{"compound": "beta-HfB₂O₅", "method": "DD-r2SCANH with spin-orbit coupling", "lowest direct band-to-band transition energy minus band gap in DD-r2SCANH [eV]": 0.14}
{"compound": "MgIn₂S₄", "space_group": "Pnma", "method": "DD-r2SCANH with spin-orbit coupling", "lowest direct band-to-band transition energy minus band gap in DD-r2SCANH [eV]": 0.00}
{"compound": "MoTe₂OF₅", "space_group": "P1̄", "method": "DD-r2SCANH with spin-orbit coupling", "lowest direct band-to-band transition energy minus band gap in DD-r2SCANH [eV]": 0.00}
{"compound": "Sr₃BiN", "space_group": "Pm3̄m", "method": "DD-r2SCANH with spin-orbit coupling", "lowest direct band-to-band transition energy minus band gap in DD-r2SCANH [eV]": 0.00}